{"compound": "Si", "system": "C-As pair (Cᵢ–As_{Si}), in its lowest form at each charge", "method": "HSE06", "transition level above the valence band top at a hydrostatic volume change of -1.5% (+1/0) [eV]": 0.666, "transition level above the valence band top at a hydrostatic volume change of +1.5% (+1/0) [eV]": 0.692, "transition level above the valence band top at -2% biaxial strain in the (001) plane in the most favourable orientation (+1/0) [eV]": 0.574, "transition level above the valence band top at +2% biaxial strain in the (001) plane in the most favourable orientation (+1/0) [eV]": 0.605, "transition level above the valence band top at -1% strain under uniaxial stress along [110] in the most favourable orientation (+1/0) [eV]": 0.613, "transition level above the valence band top at +1% strain under uniaxial stress along [110] in the most favourable orientation (+1/0) [eV]": 0.646}